Calculated properties

- orthorhombic SrCa3Sn2O8 (space group Amm2, no. 38): SevenNet-l3i5 (machine-learned potential) (remark: doubtful: the cell and its end members may not have kept one structure) ΔE_mix vs. I4/mmm Sr2SnO4 and I4/mmm Ca2SnO4 6.222 meV/atom